Pd8AuSn6 (space group R-3), neutral Pd_i defect, 30-atom supercell
functional: DFT-PBEsol
density of states within about 0.4 eV of the Fermi energy: 0.385 states/eV per atom

Pt2S2SeTe (space group Cm), neutral S_Pt defect (next to 3 S, 1 Se and 2 Te), 36-atom supercell
functional: HSE06+D3(BJ)
density of states within about 0.4 eV of the Fermi energy: 0.103 states/eV per atom

La3Zn8In3 (space group C2/m), Mg_In defect (8-fold site), 1 out of 6
functional: DFT-r2SCAN
density of states within about 0.4 eV of the Fermi energy: 0.481 states/eV per atom

Ta4Nb (space group I4/m), neutral V_Ta defect, 25-atom supercell
functional: DFT-r2SCAN
density of states within about 0.4 eV of the Fermi energy: 1.262 states/eV per atom

MgLa2Ir3Ge4 (space group P-4m2), In substituting for Mg, 1 in 4
functional: DFT-r2SCAN
density of states within about 0.4 eV of the Fermi energy: 0.547 states/eV per atom

A15 Mo3Al (space group Pm-3n), Ge substituting for Mo, 1 in 24
functional: DFT-PBEsol
density of states within about 0.4 eV of the Fermi energy: 0.505 states/eV per atom

IrInO4 (space group P21/c), neutral In-on-Ir antisite, 24-atom cell
functional: DFT-r2SCAN
density of states within about 0.4 eV of the Fermi energy: 0.494 states/eV per atom

Ag2SnSb (space group P21/m), neutral V_Sn defect, 32-atom supercell
functional: DFT-PBEsol
density of states within about 0.4 eV of the Fermi energy: 0.379 states/eV per atom

LaYPd2 (space group P4/mmm), Pt_Pd defect, 1 out of 16
functional: r2SCAN+rVV10
density of states within about 0.4 eV of the Fermi energy: 0.728 states/eV per atom

Hf4Ti3CN6 (space group R3m), Sn_Ti defect (site 1 of 3), 8.33% Sn doping
functional: r2SCAN+rVV10
density of states within about 0.4 eV of the Fermi energy: 0.328 states/eV per atom

HoMn2Si2 (space group I4/mmm), Ge_Si defect, 25% Ge doping
functional: DFT-PBEsol
density of states within about 0.4 eV of the Fermi energy: 1.416 states/eV per atom
spin polarisation of the electronic states near the Fermi level: -62.86 %
total spin moment ms of the cell: 14.59 Bohr magnetons
max. atomic spin moment ms: 3.668 Bohr magnetons

LaTiPO (space group P4/nmm), Zr_La defect, 1 out of 8
functional: MS-PBEl
density of states within about 0.4 eV of the Fermi energy: 0.472 states/eV per atom